formula & symmetry & system & experiment & method & remark & result \\
\hline
orthorhombic Zn$_2$Ni$_2$TiSiO$_8$ & Imm2 & - & - & DFT (PBE) & - & highest spin moment of any atom 1.551 Bohr magnetons \\
In6P3Sb2As & Cm & (010) surface, 19.5 Å film & - & PW91 & doubtful: it includes the strain energy of another functional's geometry & surface energy σ 0.4 J/m2 \\
hexagonal MoP(11$\bar{2}$0) & P$\bar{6}$m2 & 11.2 Å thick film & - & DFT (PBEsol) & - & work function 4.6 eV \\
3R-MoS$_2$ & - & sheet, 2 monolayers & - & vdW-DF2 & - & directionally averaged hole effective mass (harmonic mean) 1.052 m_0 \\
triclinic Be$_4$La$_2$YScO$_{10}$ & P1 & - & - & DFT (PBEsol) & - & mixing energy relative to Be$_2$LaYO$_5$ and Be$_2$LaScO$_5$ in the Cc structure 10.39 meV per atom \\
rhombohedral ZnAl$_6$ & R$\bar{3}$m & neutral Al monovacancy (site 2 of 3), 28-atom supercell & - & DFT (PBE) & - & mean radial displacement of the defect's first coordination shell (positive outward) -0.034 Å; max. displacement of host atoms 0.075 Å \\
CuPt-type In$_{0.5}$Al$_{0.5}$P(11$\bar{2}$0) & - & 8.0 Å thick film & - & DFT (PBE) & doubtful: it includes the strain energy of another functional's geometry & surface energy σ 0.7 J/m2 \\
rock salt CsCl(001) & Fm$\bar{3}$m & 6.9 Å thick film & bulk CsCl (Pm-3m): band gap 8.1 eV & PBEsol+D3(BJ) & - & calculated minimum direct band gap 4.762 eV \\
monoclinic Ti$_2$CoNiSi$_2$ & P2$_1$/m & - & - & DFT (r2SCAN) & - & mean atomic volume 13 Å^3/atom \\
ordered PtS$_{0.25}$Se$_{1.75}$ & - & sheet & - & DFT (PBE) & - & lattice parameter along the a axis 6.452 Å; cell parameter along the b axis 7.450 Å; z$_{max}$ − z$_{min}$ of the atomic positions 2.655 Å \\
GaAlSb2 & R3m & Ti substituting for Al, 1 in 7 & - & DFT (r2SCAN) & - & net magnetic moment of the simulation cell (spin only) 1 Bohr magnetons; highest spin moment of any atom 0.879 Bohr magnetons \\
monoclinic Nb$_4$C$_3$N$_2$ & C2/m & - & - & PET-OMAD-S (machine-learned potential) & - & formation energy -0.5 eV per atom \\
rhombohedral SnPbGe$_2$ & R3m & - & - & PET-OMAD-S (machine-learned potential) & - & formation energy 0.2 eV per atom \\
monoclinic LaYNb$_2$O$_8$ & C2 & neutral Y-on-Nb antisite (site 1 of 2), 24-atom supercell & - & DFT (PBEsol) & - & net magnetic moment of the simulation cell (spin only) 2 Bohr magnetons; highest spin moment of any atom 0.317 Bohr magnetons \\
rhombohedral ordered Ge$_{0.125}$Si$_{0.875}$ & R3 & neutral Ge monovacancy, Si-rich limit, 32-atom supercell & - & PET-OMAD-S (machine-learned potential) & - & defect formation enthalpy ΔH$_f$ 2.4 eV \\
scheelite SrWO$_4$ & - & neutral O monovacancy, 24-atom supercell & - & DFT (PBEsol) & - & mean radial displacement of the defect's first coordination shell (positive outward) 0.024 Å; max. displacement of host atoms 0.254 Å \\
cubic BaSnO3 & Pm-3m & K substituting for Ba, 25% K & - & rev-vdW-DF2 & doubtful & net magnetic moment of the simulation cell (spin only) 0.237 Bohr magnetons; highest spin moment of any atom 0.018 Bohr magnetons \\
tetragonal ZrGeO$_4$(100) & I$\bar{4}$m2 & 7.7 Å thick film & - & DFT (PBEsol) & - & ionization potential 6.6 eV \\
monoclinic ordered AlP$_{0.4}$As$_{0.6}$ & Cm & - & - & DFT (PBEsol) & - & formation energy -0.5 eV per atom \\
monoclinic PdPtGe & Pm & - & - & vdW-DF-C09 & - & density of states within about 0.4 eV of the Fermi energy 0.237 states/eV per atom \\
rhombohedral ordered Ga$_{0.5}$Al$_{1.5}$O$_3$ & R3 & Cd dopant on a Ga site, substitution level 1/4 & - & DFT (PBE) & - & net magnetic moment of the simulation cell (spin only) 1 Bohr magnetons; highest spin moment of any atom 0.101 Bohr magnetons \\
ZrSnS4 & P2/m & sheet, 1 layer & - & PBE+D3(BJ) & doubtful: the gap is so narrow that the bands may be inverted & directionally averaged hole effective mass (harmonic mean) 0.333 m_0 \\
orthorhombic TiGeO$_4$(010) & Cmmm & 9.8 Å thick film & - & DFT (PBEsol) & - & EA 7.0 eV \\
cubic YB$_6$ & Pm$\bar{3}$m & neutral native B interstitial, Y-rich limit, 28-atom supercell & - & DFT (PBEsol) & doubtful: it includes the strain energy of another functional's geometry & defect formation enthalpy ΔH$_f$ 3.8 eV \\